Simulation summary

| formula | space group | case | method | binding energy of one added Li atom [eV] | voltage for one added Li atom [V] | volume that one added Li atom takes up [Å³] | change of the cell's net moment with one Li atom added [μB] | voltage at which the first Li enters [V] |
|---|---|---|---|---|---|---|---|---|
| tetragonal Rb2Li3InS4 | P4222, tetragonal | point defect Li_i | GGA-PBEsol | -1.17 | -1.17 | 32.8 | 0.00 | -1.17 |